Computed values

crystal	space group	functional	remark	bulk modulus divided by modulus of rigidity	longitudinal speed of sound [km s⁻¹]	shear sound velocity [km s⁻¹]	average speed of sound [km s⁻¹]	Debye temperature [K]	minimum lattice contribution to the thermal conductivity [W/(m·K)]
Sr2ZrIr4Ge3	P-4m2	DFT-r2SCAN	metallic, and in good metals electrons carry most of the heat	2.29	4.38	2.30	2.57	284	0.69
La3PtGa3	C2/m	DFT-r2SCAN	metallic, and in good metals electrons carry most of the heat	3.98	3.25	1.41	1.59	161	0.39